DFT results

Calculations on Ir1 Ni2 Zr5 in I4/mcm, tetragonal with r²SCAN yield a PDOS(E$_{F}$) of zirconium 4d orbitals per eV per atom of Zr of 1.14, a PDOS(E$_{F}$) of nickel 3d orbitals per eV per atom of Ni of 0.71 and a PDOS(E$_{F}$) of iridium 5d orbitals per eV per atom of Ir of 0.33.
Calculations on As4 Ba2 Cd2 U1 in C2/m, monoclinic with r2SCAN+rVV10 yield a mean Bader charge on barium atoms of 1.34 e, a mean Bader charge on uranium atoms of 1.71 e, a mean Bader charge on cadmium atoms of 0.36 e and a mean Bader charge on arsenic atoms of -1.28 e.
Calculations on AgZn6In in Pmm2 with r²SCAN yield an interband part of Im ε(ω) at a photon energy of 0.5 eV of 88, an interband part of Im ε(ω) at a photon energy of 0.75 eV of 51, an interband part of Im ε(ω) at a photon energy of 1 eV of 40, an interband part of Im ε(ω) at a photon energy of 1.25 eV of 57, an interband part of Im ε(ω) at a photon energy of 1.5 eV of 60 and an interband part of Im ε(ω) at a photon energy of 2 eV of 36.
Calculations on Rh6 Sc1 Ta1 in Fm-3m, cubic with r²SCAN yield a modulus of rigidity of 133 GPa, an elastic modulus (E) of 339 GPa, a Poisson's ratio of 0.27, a D$_{calc}$ of 12 g/cm³, a modulus of hydrostatic compression of 246 GPa and a universal anisotropic index of 0.49.
Calculations on C$_{12}$H$_{14}$N$_{4}$O$_{4}$ in Fdd2, orthorhombic with r2SCAN+rVV10 yield a mean Bader charge on carbon atoms of 0.42 e, a mean Bader charge on hydrogen atoms of 0.31 e, a mean Bader charge on oxygen atoms of -1.25 e and a mean Bader charge on nitrogen atoms of -1.11 e.
Calculations on ZrTaGaC in P-6m2 with r²SCAN yield a reflectivity (450 nm) of 49 %, a reflectivity (550 nm) of 49 %, a reflectivity (633 nm) of 49 % and a reflectivity (650 nm) of 49 %.
With r²SCAN, we obtain for Cu2 In2 La1 in I4/mmm, tetragonal a density of states at the Fermi level of 0.53 per eV per atom.
With r²SCAN, we obtain for LaNiSi in I41md a modulus of rigidity of 34.2 GPa, an elastic modulus (E) of 91.8 GPa, a Poisson's ratio of 0.34, a D$_{calc}$ of 6.11 g/cm³, a modulus of hydrostatic compression of 96.6 GPa and a universal anisotropic index of 0.12.
Calculations on the 237Np Mössbauer spectrum of La2NpO6 in C2/m with r²SCAN yield a Np isomer shift δ (vs. NpAl$_{2}$) of -50 mm/s.
Calculations on Au4 Ge2 La1 in Cmmm, orthorhombic with r²SCAN yield a PDOS(E$_{F}$) of lanthanum 5d orbitals per eV per atom of La of 0.41, a PDOS(E$_{F}$) of lanthanum 4f orbitals per eV per atom of La of 0.11, a PDOS(E$_{F}$) of gold 5d orbitals per eV per atom of Au of 0.077, a PDOS(E$_{F}$) of germanium 4s orbitals per eV per atom of Ge of 0.062 and a PDOS(E$_{F}$) of germanium 4p orbitals per eV per atom of Ge of 0.26.
Calculations on Ag1 Br6 Cs2 Sc1 in Fm-3m, cubic with r2SCAN+rVV10 yield an energy separation between the two highest valence bands of 0.00 eV.
With r2SCAN+U, we obtain for Co1 Ge1 Ir1 O6 in P-31c, trigonal an energy above the convex hull of 89 meV/atom, a D$_{calc}$ of 7.43 g/cm³ and a SOC-corrected formation energy of -1.264 eV atom⁻¹.
With r2SCAN+rVV10, we obtain for Ce3 In1 Se8 Tl4 in R-3m, rhombohedral a shortest In–Se bond length of 2.85 Å, a shortest Ce–Se bond length of 2.95 Å and a shortest Tl–Se bond length of 3.28 Å.
Calculations on Co4 Si2 Zr1 in P4$_{2}$/mnm, tetragonal with r²SCAN yield an incompressibility of 179 GPa.
Calculations on Mo2 Ta1 V1 W4 in P-4m2, tetragonal with r²SCAN yield an incompressibility of 279 GPa.
With r²SCAN, we obtain for As2 P1 Y3 in P-3m1, trigonal a bare Drude plasma energy of 1.77 eV, a first (lowest) plasmon energy of 10.88 eV, a solar energy absorption of an opaque layer of 63 %, a daylight transmission at 10 nm thickness of 41 %, a bandwidth of hyperbolic dispersion of 0.00 eV and an average imaginary part of the interband relative permittivity (800–2500 nm) of 6.0.